Computed values

- a-InGaZnO<sub>4</sub> model prepared by cooling at 270 K/ps, H atom (neighbours Zn at 1.69 Å (which has 4 O), In at 1.94 Å (5 O); nearest O at 2.39 and 2.48 Å) at an O vacancy with one H 3.0 Å away (charge 0; as H on metal; the missing O was bonded to 1 In, 1 Ga and 1 Zn; the metals nearest to the vacant site are Zn at 1.7 Å, In at 2.1 Å, Ga at 2.5 Å, Zn at 3.2 Å and Zn at 3.5 Å): HSE06 on r²SCAN geometries (remark: not checked against measurements; a learned potential made the glass; this form is never the stable one in HSE06) ¹H isotropic hyperfine parameter a 6.8 MHz, ¹H A-tensor principal value (smallest by absolute value) 5.9 MHz, second-strongest principal hyperfine coupling to the hydrogen-1 nucleus 6.0 MHz, ¹H A-tensor principal value (largest by absolute value) 8.6 MHz